Calculated properties

With LDA, we obtain for rock-salt scandium mononitride (under biaxial strain of +1.6% in the (001) plane) a mean density of states in a window of roughly ±0.2 eV centred on EF of 0.029 states/eV per atom.
Calculations on tetragonal Sr2AgO4 (I4/mmm) ([100] axis strained by +1.5%, remaining dimensions unchanged) with PBE (remark: doubtful) yield a mean density of states in a window of roughly ±0.2 eV centred on EF of 0.196 states/eV per atom.
With rev-vdW-DF2, we obtain for TiMoN2 (R-3m) a mean density of states in a window of roughly ±0.2 eV centred on EF of 0.570 states/eV per atom and a Fermi-surface average of vF of 5.084 10⁵ m/s.
Calculations on hexagonal Co3Ge2 (P-6m2) with optB88-vdW yield a mean density of states in a window of roughly ±0.2 eV centred on EF of 0.883 states/eV per atom, a spin polarisation of the electronic states near the Fermi level of -26.48 % and a largest local spin magnetic moment μ_spin of 0.752 μ_B.
With r²SCAN, we obtain for L12 Pd3Au a mean density of states in a window of roughly ±0.2 eV centred on EF of 1.171 states/eV per atom.
Calculations on a sheet of TaMoSe4 (isotropic in-plane strain of -2.4%) with PBE+rVV10L yield a mean density of states in a window of roughly ±0.2 eV centred on EF of 0.657 states/eV per atom.
With PBE, we obtain for orthorhombic BiVTe4 (Cmmm) (at p = 0.5 GPa) a mean density of states in a window of roughly ±0.2 eV centred on EF of 0.877 states/eV per atom, a spin polarisation of the electronic states near the Fermi level of 32.16 % and a largest local spin magnetic moment μ_spin of 1.448 μ_B.
With revTPSS, we obtain for WTi3Si2Ge2 (Pm) a mean density of states in a window of roughly ±0.2 eV centred on EF of 0.498 states/eV per atom.
Calculations on Mg2AuAg (Fm-3m) (+3% biaxial strain in the (111) plane, other dimensions held) with PBE yield a mean density of states in a window of roughly ±0.2 eV centred on EF of 0.291 states/eV per atom, a Fermi-surface average of vF of 12.22 10⁵ m/s and a ⟨σ∥⟩ (tension positive) of 4.456 GPa.
With PBEsol, we obtain for rhombohedral AlBNSb (R3m) (at the lattice parameters of AlBNAs) a mean density of states in a window of roughly ±0.2 eV centred on EF of 0.143 states/eV per atom.
With PBE, we obtain for orthorhombic MgInP2C2 (Pmm2) (at the lattice parameters of MgInB2C2) a mean density of states in a window of roughly ±0.2 eV centred on EF of 0.421 states/eV per atom.
Calculations on cubic BaSrFeBiSe6 (F-43m) (at p = 1.5 GPa) with PBE yield a mean density of states in a window of roughly ±0.2 eV centred on EF of 0.855 states/eV per atom, a spin polarisation of the electronic states near the Fermi level of -28.62 % and a largest local spin magnetic moment μ_spin of 2.443 μ_B.
With PBEsol+D3(BJ), we obtain for orthorhombic BaGa2Al2 (Imm2) a mean density of states in a window of roughly ±0.2 eV centred on EF of 0.252 states/eV per atom.
With LDA, we obtain for TiTaGe2Si2 (F222) (+1.6% biaxial strain in the (001) plane, other dimensions held) a mean density of states in a window of roughly ±0.2 eV centred on EF of 0.300 states/eV per atom, an E_strain of 8.155 meV atom⁻¹ and a ⟨σ∥⟩ (tension positive) of 5.367 GPa.
Calculations on rhombohedral GeSi3C (R3m) (under biaxial strain of +2.4% in the (0001) plane) with rev-vdW-DF2 yield a mean density of states in a window of roughly ±0.2 eV centred on EF of 0.052 states/eV per atom, an E_strain of 11.97 meV atom⁻¹ and a ⟨σ∥⟩ (tension positive) of 4.603 GPa.
Calculations on rhombohedral CrNbN2 (R-3m) (at p = 20 GPa) with PBEsol yield a mean density of states in a window of roughly ±0.2 eV centred on EF of 0.465 states/eV per atom, a Fermi-surface average of vF of 5.371 10⁵ m/s, a spin polarisation of the electronic states near the Fermi level of -8.08 % and a largest local spin magnetic moment μ_spin of 1.574 μ_B.
Calculations on MnCoNi (P3m1) (+1.5% biaxial strain in the (0001) plane) with LDA yield a mean density of states in a window of roughly ±0.2 eV centred on EF of 1.747 states/eV per atom, a Fermi-surface average of vF of 2.417 10⁵ m/s and a largest local spin magnetic moment μ_spin of 0.000 μ_B.
Calculations on orthorhombic CdSn3O4 (Pmm2) with PBE+D3 (remark: doubtful) yield a mean density of states in a window of roughly ±0.2 eV centred on EF of 0.097 states/eV per atom.
With r²SCAN, we obtain for trigonal Mn6O (P-31m) ([0001] axis strained uniaxially by +1.5%) a mean density of states in a window of roughly ±0.2 eV centred on EF of 1.063 states/eV per atom, an E_strain of 2.186 meV atom⁻¹ and a σ_uniaxial (tensile > 0) of 4.562 GPa.
Calculations on orthorhombic AuO2 (gold dioxide) (Fmmm) (under biaxial strain of -3% in the (001) plane) with rev-vdW-DF2 yield a mean density of states in a window of roughly ±0.2 eV centred on EF of 0.805 states/eV per atom, a Fermi-surface average of vF of 2.330 10⁵ m/s, an E_strain of 16.47 meV atom⁻¹ and a ⟨σ∥⟩ (tension positive) of -5.188 GPa.
With PBE, we obtain for monoclinic CrPtTe4 (P2/m) (at p = 4 GPa) a mean density of states in a window of roughly ±0.2 eV centred on EF of 0.341 states/eV per atom, a spin polarisation of the electronic states near the Fermi level of 9.11 % and a largest local spin magnetic moment μ_spin of 3.292 μ_B.
With PBE, we obtain for monoclinic SnReTe4 (P2/m) a mean density of states in a window of roughly ±0.2 eV centred on EF of 0.471 states/eV per atom.
Calculations on epsilon-tantalum mononitride (P-62m) (under biaxial strain of -3% in the (0001) plane) with rVV10 (remark: doubtful) yield a mean density of states in a window of roughly ±0.2 eV centred on EF of 0.088 states/eV per atom.
Calculations on tetragonal Sr2TiMnO6 (P4/mmm) (at p = 12 GPa) with r²SCAN (remark: not the ground state; doubtful) yield a mean density of states in a window of roughly ±0.2 eV centred on EF of 0.040 states/eV per atom and a spin polarisation of the electronic states near the Fermi level of -23.64 %.
With PBEsol, we obtain for PdNi6Al (P4/mmm) (-0.8% biaxial strain in the (001) plane) a mean density of states in a window of roughly ±0.2 eV centred on EF of 1.290 states/eV per atom, a spin polarisation of the electronic states near the Fermi level of -56.89 %, a largest local spin magnetic moment μ_spin of 0.474 μ_B, an E_strain of 1.171 meV atom⁻¹ and a ⟨σ∥⟩ (tension positive) of -1.819 GPa.
Calculations on CrSi2-type HfSn2 ((0001)-plane biaxial strain: +2.4%, cell clamped out of plane) with PBE yield a mean density of states in a window of roughly ±0.2 eV centred on EF of 0.443 states/eV per atom and a ⟨σ∥⟩ (tension positive) of 4.366 GPa.
Calculations on a sheet of CuSnO2 (isotropic in-plane strain of +1.5%) with PBEsol (remark: doubtful: the average over energy may be far from the value at the Fermi level itself, and can even change the other way) yield a mean density of states in a window of roughly ±0.2 eV centred on EF of 0.320 states/eV per atom.
Calculations on GeTe2 (P42/nmc) with PBE+D3 yield a mean density of states in a window of roughly ±0.2 eV centred on EF of 0.458 states/eV per atom.
With PBEsol, we obtain for hexagonal IrCu (P-6m2) (under biaxial strain of +2.25% in the (0001) plane) a mean density of states in a window of roughly ±0.2 eV centred on EF of 1.312 states/eV per atom, a Fermi-surface average of vF of 2.747 10⁵ m/s, an E_strain of 21.39 meV atom⁻¹ and a ⟨σ∥⟩ (tension positive) of 10.98 GPa.
Calculations on a sheet of TaInPI with PBE yield a mean density of states in a window of roughly ±0.2 eV centred on EF of 0.602 states/eV per atom.
With rev-vdW-DF2, we obtain for MoVSe4 (P-6m2) a mean density of states in a window of roughly ±0.2 eV centred on EF of 0.306 states/eV per atom, a spin polarisation of the electronic states near the Fermi level of -28.35 % and a largest local spin magnetic moment μ_spin of 0.792 μ_B.
With rSCAN, we obtain for TiCr2Si6 (C222) a mean density of states in a window of roughly ±0.2 eV centred on EF of 0.525 states/eV per atom.